Simulation summary

Within DFT-PBEsol, Ni2TlSe2 [I4/mmm] is found to have a DOS near EF (about ±0.2 eV) of 0.923 states/eV per atom.

Within DFT (LDA), a neutral Ni-site vacancy (site 2 of 2) in Ni6GaSn [P-6m2] (cell size N_atoms = 24) is found to have a DOS near EF (about ±0.4 eV) of 0.899 states/eV per atom.